## Ba3Lu2Se6 (I4/mmm, No. 139)
vdW-DF2 results
remark: doubtful: it includes the strain energy of another functional's geometry
E_form: -2.09 eV per atom

## ZnSbP (P3m1, No. 156)
MACE-MPA-0 (machine-learned potential) results
mean atomic volume: 20.8 A^3/atom

## NbW3Se7Te (P3m1)
DFT (LDA) results
remark: doubtful: it includes the strain energy of another functional's geometry
E_form: -0.60 eV per atom

## ordered MnSi0.5Ge0.5 (P2_1, No. 4), -0.8% biaxial strain in the (001) plane
PET-OMat-S (machine-learned potential) results
mean atomic volume: 12.4 A^3/atom

## AgAs2BiSe6, two-dimensional crystal, on the lattice of AgP2BiSe6
AM05 results
remark: doubtful
EA: 4.97 eV

## ZnAl2SnN4 (Pm, No. 6)
AFQMC results
cohesive energy Ec: 4.724 eV per atom

## YGeTaO6 (P-31m, No. 162)
SCAN+rVV10 results
directionally averaged hole effective mass (harmonic mean): 3.814 m_e
total-energy difference E − E(ordered P-31c): 17.04 meV atom⁻¹

## Zr3PtNiAgAl3 (P-62c, No. 190)
r2SCAN-L results
calculated electronic band gap: 0.00 eV

## TiSnTaS6 (P3m1), +1% uniaxial strain along [11-20]
rVV10 results
DOS within ~0.2 eV of EF: 0.348 states/eV per atom
energy difference ΔE with respect to the unstrained lattice: 0.824 meV atom⁻¹
uniaxial stress σ (positive in tension): 1.224 GPa

## Nb3Ru5Ni4 (Pmmm, No. 47)
DFT-r2SCAN results
d_max from Nb to its first coordination shell: 2.698 Å

## BaSr3Pd (I4mm, No. 107)
DFT-HSE06 results
K0: 14 GPa

## BaNbSb2 (R-3m)
DFT-PBEsol results
E_form: -0.42 eV per atom